Simulation summary

| Compound | Space group | Functional | Product of resistivity and electron mean free path along the least favourable axis [×10⁻¹⁶ Ω m²] |
|---|---|---|---|
| AgAl3Ba2Sn4 | P-4m2, No. 115 | r2SCAN meta-GGA | 116 |